First-principles data

Crystal; Space group; Case; Functional; Remark; Result
Y6Se2S3; No. 12; -; HSE06; -; DOS within ~0.4 eV of EF 0.487 states/eV per atom
Cu2HgSnSTe3; No. 8; Hg-site In, 1 in 4; r2SCAN; -; DOS within ~0.4 eV of EF 0.197 states/eV per atom
Co2AlGe; No. 123; neutral missing Ge atom, 32-atom cell; HSEsol; -; DOS within ~0.4 eV of EF 0.282 states/eV per atom
Ti10CuSb5; No. 5; Ti-site Zr (6-fold site), 1 in 20; LDA; -; DOS within ~0.4 eV of EF 1.007 states/eV per atom
MgSc4PdCu2; No. 166; Pd-site Au, 1 in 4; PBEsol; -; DOS within ~0.4 eV of EF 0.864 states/eV per atom
CuCo2Sn2; No. 13; -; PBEsol; doubtful: it relaxed to a cell whose proportions differ from the given one's by over 8%; "DOS within ~0.4 eV of EF 0.698 states/eV per atom; spin polarization near the Fermi level -12.75 %; maximum atom-resolved spin moment 0.413 μB"
Ca2PdCuP2; No. 187; Pd-site Pt, 1 in 4; HSE06; doubtful; DOS within ~0.4 eV of EF 0.182 states/eV per atom
hafnium nitride; No. 194; N-site Se, 1 in 24; HSE06; -; DOS within ~0.4 eV of EF 0.210 states/eV per atom
Si7C3Ge4; No. 1; Si-site Bi (site 6 of 7), 1 in 14; HSE06; -; DOS within ~0.4 eV of EF 0.081 states/eV per atom
HfFe5; No. 216; Fe-site Cu (16-fold site), 1 in 20; HSE06; -; "DOS within ~0.4 eV of EF 0.420 states/eV per atom; spin polarization near the Fermi level -24.90 %; net spin magnetic moment per cell 46.83 μB; maximum atom-resolved spin moment 3.188 μB"
WFeCo2; P4/mmm; Au substituting for Fe, 1 in 8; r2SCAN; -; DOS within ~0.4 eV of EF 0.775 states/eV per atom
Zr5Al2Sn; Fmmm; Sc substituting for Zr (14-fold site), 1 in 20; PBEsol; -; DOS within ~0.4 eV of EF 1.166 states/eV per atom
CrSb3S8; No. 166; neutral missing S atom (next to 3 Sb), 24-atom cell; HSE06; -; "DOS within ~0.4 eV of EF 0.227 states/eV per atom; spin polarization near the Fermi level 9.17 %; net spin magnetic moment per cell 3.017 μB; maximum atom-resolved spin moment 2.780 μB"
Au7InSn2Sb2; No. 69; -; PBEsol; -; DOS within ~0.4 eV of EF 0.437 states/eV per atom
Hf3PtAl3Ge2; No. 157; neutral Ge on the Al site, 27-atom cell; PBEsol; -; DOS within ~0.4 eV of EF 0.563 states/eV per atom
Ti2Pt6Cu3Ag; Cm; -; PBEsol; -; "DOS within ~0.4 eV of EF 0.421 states/eV per atom; VRH shear modulus G 88.79 GPa; isotropic Young's modulus in the Voigt–Reuss–Hill (VRH) scheme 235.2 GPa; ω_max(Γ) of the simulation cell 245.2 cm-1; formation energy referenced to the Cmmm phases of TiPt3Ag2 and TiPt3Cu2 14.94 meV/atom; Hill-averaged Poisson ratio 0.325"
ScZrSnC; No. 164; Sc-site Nb, 1 in 8; r²SCAN+SOC; doubtful: the average over energy may be far from the value at the Fermi level itself, and can even change the other way; DOS within ~0.4 eV of EF 0.391 states/eV per atom
HfZrNb3MoN6; No. 38; -; r2SCAN; -; "DOS within ~0.4 eV of EF 0.331 states/eV per atom; formation energy referenced to the Amm2 phases of Hf2Nb3MoN6 and Zr2Nb3MoN6 1.923 meV/atom"
Nb2Se; No. 129; -; HSE06+D3(BJ); -; DOS within ~0.4 eV of EF 0.399 states/eV per atom
τ-manganese aluminum; No. 123; Mn-site Fe, 1 in 16; PBEsol; doubtful: it relaxed to a cell whose proportions differ from the given one's by over 8%; "DOS within ~0.4 eV of EF 0.603 states/eV per atom; spin polarization near the Fermi level -43.33 %; net spin magnetic moment per cell 35.29 μB; maximum atom-resolved spin moment 2.318 μB"
Sc4NiIn3; P4/mmm; neutral Sc-on-In antisite (site 2 of 2), 32-atom cell; PBEsol; doubtful: the cells may be in different spin or electronic states, so their differences needn't come from the stated change; "DOS within ~0.4 eV of EF 0.764 states/eV per atom; spin polarization near the Fermi level 1.27 %; net spin magnetic moment per cell 0.524 μB; maximum atom-resolved spin moment 0.309 μB"
ScPtAu; I4mm; -; HSE06; -; DOS within ~0.4 eV of EF 0.385 states/eV per atom
Sn2GeSi; No. 186; -; r²SCAN+SOC; -; DOS within ~0.4 eV of EF 0.190 states/eV per atom
Cr3Si-type trimolybdenum silicide; -; -; r²SCAN+SOC; -; DOS within ~0.4 eV of EF 0.462 states/eV per atom
Mo4GaSe8; I-4m2; S substituting for Se (3-fold site), 1 in 16; PBEsol; doubtful: the cells may differ in a second way, such as a distortion that only some of them made, so their differences needn't come from the stated change; "DOS within ~0.4 eV of EF 0.457 states/eV per atom; spin polarization near the Fermi level -7.33 %; net spin magnetic moment per cell 1.799 μB; maximum atom-resolved spin moment 0.195 μB"
Hf2TiN2; C2/m; -; r2SCAN; -; "DOS within ~0.4 eV of EF 0.406 states/eV per atom; VRH shear modulus G 132.7 GPa; isotropic Young's modulus in the Voigt–Reuss–Hill (VRH) scheme 330.9 GPa; Hill-averaged Poisson ratio 0.247; speed of sound (longitudinal, polycrystalline) 5.982 km s⁻¹; polycrystalline transverse sound velocity 3.467 km s⁻¹"
MgY2ScC; No. 123; neutral missing C atom, 30-atom cell; TM; -; DOS within ~0.4 eV of EF 0.895 states/eV per atom
PdPtSe4; P21/c; -; r2SCAN; -; DOS within ~0.4 eV of EF 0.575 states/eV per atom
HfZr2Ti2N5; No. 107; -; OFR2; -; DOS within ~0.4 eV of EF 0.409 states/eV per atom
Nb3In; Pm-3n; Na substituting for In, 1 in 8; r2SCAN; -; DOS within ~0.4 eV of EF 1.226 states/eV per atom
La4AsTe3; No. 65; -; HSE06; -; DOS within ~0.4 eV of EF 0.421 states/eV per atom
AuCu2GeTe4; I-42m; -; HSE06; -; DOS within ~0.4 eV of EF 0.380 states/eV per atom